[LAK on r²SCAN geometries] Fd-3m Si_(1−x)B_x with x = 0.463% (2.3×10²⁰ substitutional B atoms per cm³), neutral dopants arranged periodically, fixed undoped r2SCAN cell, without spin-orbit interaction (remark: the same calculation in HSE06 missed its lab check): theoretical change in the band gap (undoped host with as many holes in jellium) = 0.005 eV, optical effective mass (undoped host with as many holes in jellium) = 0.349 m_e, unscreened plasma energy (undoped host with as many holes in jellium) = 0.952 eV
[r2SCAN] Al-doped 4H-SiC (P6₃mc, 1.56% of Si sites substituted, 7.6×10²⁰ cm⁻³), ordered array of neutral impurities on hexagonal (h) sites, 4 nearest-neighbor C, pure host's r2SCAN lattice, local symmetry 3m, spin-orbit coupling neglected (remark: the same calculation in HSE06 missed its lab check; another form is close in energy, and other methods may prefer it): theoretical change in the band gap (undoped host with as many holes in jellium) = 0.019 eV, optical effective mass (undoped host with as many holes in jellium) = 1.11 m_e, unscreened plasma energy (undoped host with as many holes in jellium) = 0.971 eV
[LAK on r²SCAN geometries] In-doped Si3Ge (P-4m2, 2.08% of Si sites substituted, 7.5×10²⁰ cm⁻³), ordered alloy, periodic array of neutral dopants, site beside 2 Si and 2 Ge, at the undoped r2SCAN lattice, site symmetry mm2, no spin-orbit coupling (remark: the same calculation in HSE06 missed its lab check; another form is close in energy, and other methods may prefer it): theoretical change in the band gap (undoped host with as many holes in jellium) = 0.015 eV, optical effective mass (undoped host with as many holes in jellium) = 0.360 m_e, unscreened plasma energy (undoped host with as many holes in jellium) = 1.70 eV
[r2SCAN] H-doped ZnO (P63mc, 6.25% of O sites substituted, 2.6×10²¹ cm⁻³), periodic doping, neutral charge state, lattice vectors held at pristine r2SCAN values, 3m symmetry at the dopant, SOC off (remark: the same calculation in HSE06 missed its lab check; another form is close in energy, and other methods may prefer it): theoretical change in the band gap (undoped host with as many electrons in jellium) = -0.057 eV, rise of the absorption edge (undoped host with as many electrons in jellium) = 1.958 eV, optical effective mass (undoped host with as many electrons in jellium) = 0.583 m_e, unscreened plasma energy (undoped host with as many electrons in jellium) = 2.50 eV